First-principles data

formula  symmetry  system  method  remark  result  observed
Ag1 Al4 Cu2  R-3m  (10-11) slab, film 12.0 angstroms in thickness  EAM (force field)  -  E_surf 1.16 J/m2  -
Ta2SnO6  C2/m  -  mBEEF  doubtful: it includes the strain energy of another functional's geometry  formation enthalpy -2.62 eV/atom  -
Ag4 Sr1  I4/mmm  (100) slab, film 4.3 angstroms in thickness  HSE  doubtful  theoretical minimum direct band gap 0.453 eV  -
As1 Ge1 P1 Zn1  Cc  -  HSE  -  formation enthalpy -0.26 eV/atom  -
Mg2 N3 Ta1  C2/m  (010) slab, film 13.9 angstroms in thickness  WC  doubtful: it includes the strain energy of another functional's geometry  E_surf 3.19 J/m2  -
BeSeO  P213  -  DFT-LDA  doubtful: it includes the strain energy of another functional's geometry  formation enthalpy -0.89 eV/atom  -
Ag1 Cl1 I2 Na2  Immm  -  MACE-MPA-0 (machine-learned potential)  -  VRH shear modulus G 5.23 GPa; Young's modulus (Voigt–Reuss–Hill average) 14.36 GPa; ΔE_mix vs. Immm Na2AgCl3 and Immm Na2AgI3 -1.954 meV per atom; Poisson's ratio ν_H in the Hill approximation 0.372; longitudinal wave velocity of the polycrystalline aggregate 2.508 km s⁻¹; polycrystalline shear wave velocity 1.131 km s⁻¹  -
Ga4 Ir2 Sc3  C2/m  -  GGA-PBEsol  -  theoretical bandgap 0.00 eV  -
Co1 Fe4 Ni11  C2/m  neutral Ni on the Fe site (next to 1 Co and 11 Ni), 48-atom supercell, elemental reference states  r²SCAN  -  formation enthalpy 0.70 eV  -
Al3 Ga1 In1 N7 Y2  Cm  -  r²SCAN  -  m_e* 0.28 m_e  -
F2 O1 Sn2  C2/m  neutral O vacancy defect, 30-atom supercell, elemental reference states  rVV10  -  formation enthalpy 3.96 eV  -
beta-Sr2SiO4  P21/c  -  AM05  doubtful: it includes the strain energy of another functional's geometry  formation enthalpy -3.11 eV/atom  formation enthalpy = -2329 kJ/mol, or -3.448 eV/atom (monoclinic)
Co2 Fe7  P-3m1  (10-10) slab, film 3.4 angstroms in thickness  PBEsol+SOC  -  net magnetization 2.50 μ_B/atom  -
Cu1 Pt2 Ti1  P4/mmm  (110) slab, film 11.4 angstroms in thickness  r²SCAN  -  E_surf 1.53 J/m2  -
Pt1 Rh8  I4/mmm  (110) slab, film 11.4 angstroms in thickness  r²SCAN  -  work function 5.15 eV  -
GaB4P5  Imm2  neutral P vacancy (next to 2 B and 2 Ga), 30-atom cell, from the pure elements  GGA-PBEsol  -  formation enthalpy 1.97 eV  -
Nb1 S8 Sn2 V1  P2/m  Se at the S position (site 2 of 4), site fraction 1/16  HSE06+D3(BJ)  -  density of electronic states g(E) within roughly 0.4 eV on either side of the Fermi level 0.038 states/eV per atom; spin polarization near E_F 52.60 %; cell spin magnetic moment 4 μ_B; largest single-site spin moment (m_max) 1.764 μ_B  -
B2 W3  P4/mbm  -  PET-MAD-S 1.6 (machine-learned potential)  without LO-TO splitting  top zone-centre optical mode 575 cm-1  -
Cu16 Ga4 Gd1 Sc3  P-43m  -  PET-OMat-S (machine-learned potential)  -  VRH shear modulus G 44.35 GPa; Young's modulus (Voigt–Reuss–Hill average) 117.1 GPa; max. Γ phonon freq. (computed cell) 317.7 cm-1; Poisson's ratio ν_H in the Hill approximation 0.320; longitudinal wave velocity of the polycrystalline aggregate 4.671 km s⁻¹; polycrystalline shear wave velocity 2.402 km s⁻¹  -
ZrAuIn  -  (10-10) film, about 12 Å thick (on the ordered crystal's own axes), with Pd for the outermost Au  GGA-PBEsol  -  density of electronic states g(E) within roughly 0.2 eV on either side of the Fermi level 0.813 states/eV per atom  -
S1 V2  P4/nmm  -  r2SCAN+D3(BJ)  -  density of electronic states g(E) within roughly 0.4 eV on either side of the Fermi level 0.674 states/eV per atom  -
Ag1 Ga1 S1 Te1  Cc  -  MACE-MPA-0 (machine-learned potential)  -  V/N 26.7 Å3/atom  -
Ac1 La1 S4  Cm  (010) slab, film 5.2 angstroms in thickness  r²SCAN  -  ionization potential (IP) 5.21 eV  -
BeTl2SiTe4  I-42m  -  r²SCAN  -  m_e* 0.41 m_e  -